Calculations on a neutral Y-on-Rh antisite (Y_Rh) (site 2 of 3) in Rh4YLa2Sb3 in P-4m2, #115 (30-atom supercell, referenced to the pure elements) with r2SCAN meta-GGA yield a formation energy E_f of 0.38 eV. With DFT (PBEsol), we obtain for the (010) surface of YTaN2 in Pnma (4.8 Å film) a DOS within ~0.2 eV of E_F of 0.631 states/eV per atom. Calculations on Fe5Pd7 in C2/m with r2SCAN+rVV10 yield a DOS within ~0.4 eV of E_F of 0.648 states/eV per atom, a DOS spin polarization near E_F of -57.27 % and a max. atomic spin moment m_s of 3.446 Bohr magnetons. With r2SCAN meta-GGA, we obtain for Pt4Ni5 in C2/m a theoretical band-gap energy of 0.00 eV. With DFT (PBEsol), we obtain for a neutral O vacancy in K4OBr2 in I4/mmm (35-atom cell, from the pure elements) a formation energy E_f of 4.42 eV. Calculations on Ag incorporated on the Au sublattice (Ag_Au) in AuPt3 in Cmmm, #65 (1-in-8 replacement) with mTASK yield a DOS within ~0.4 eV of E_F of 1.026 states/eV per atom. Calculations on a neutral Ni-on-Ru antisite (Ni_Ru) (next to 9 Al, 1 Ni and 4 Ru) in Al6AgNiRu2 in Amm2, #38 (periodic cell with 30 atoms) with r2SCAN+rVV10 yield a DOS within ~0.4 eV of E_F of 0.267 states/eV per atom. Calculations on Ga incorporated on the Ni sublattice (Ga_Ni) in H2NiC2N4 in Pnnm, #58 (1-in-4 replacement) with DD-RSH-CAM (remark: doubtful) yield a theoretical widest band gap in the vicinity of the Fermi level of 3.001 eV. Calculations on the (001) surface of MgYGe in I4/mmm (15.1 Å film) with WC yield a vacuum work function of 2.99 eV. With HSE06 hybrid DFT, we obtain for a neutral Sn monovacancy (V_Sn) in SnGa2Sc5 in Fmmm, #69 (32-atom supercell, referenced to the pure elements) (remark: doubtful: it includes the strain energy of another functional's geometry) a formation energy E_f of 3.79 eV. Calculations on a (10-10)-oriented Al3PdMg3Ge2 surface in P-62m, #189 (film thickness 17.5 Å) with HSE06 hybrid DFT yield a vacuum work function of 3.94 eV. With HSEsol, we obtain for InGaTe2 in P3m1 a theoretical minimum direct band gap of 0.917 eV. With HISS, we obtain for a neutral Ge-on-Pd antisite (Ge_Pd) (site 2 of 4) in Pd9Zr2Ge in P4/mmm, #123 (periodic cell with 24 atoms) a DOS within ~0.4 eV of E_F of 0.380 states/eV per atom. With r2SCAN+rVV10, we obtain for Sb incorporated on the S sublattice (Sb_S) (next to 2 Cr) in CrLaS3 in Pnma, #62 (1-in-24 replacement) a substitutional energy of 3.18 eV. Calculations on a (100)-oriented RhRu3 surface in Imm2, #44 (film thickness 4.0 Å) with HSEsol (remark: doubtful: it includes the strain energy of another functional's geometry) yield a surface energy of 3.49 J m-2. With optB88-vdW, we obtain for a (11-20)-oriented Ni2CoFe surface in P-3m1, #164 (film thickness 6.2 Å) a net spin moment of 1.46 μB/atom.